Calculated properties

crystal  symmetry  system  theory  length of the most stretched Si–C bond at 0% tensile strain [angstrom]  length of the most stretched Si–C bond at 1% tensile strain [angstrom]  length of the most stretched Si–C bond at 2.5% tensile strain [angstrom]  length of the most stretched Si–C bond at 5% tensile strain [angstrom]  length of the most stretched Si–C bond at 7.5% tensile strain [angstrom]  length of the most stretched Si–C bond at 8.8% tensile strain [angstrom]
Si  Fd-3m, #227  ordered alloy formed by replacing 1 out of every 16 Si atoms with C, neutral Si15C cell of symmetry F-43m, in tension along [111], other stresses relaxed  DFT-r2SCAN  2.070  2.090  2.123  2.193  2.292  2.427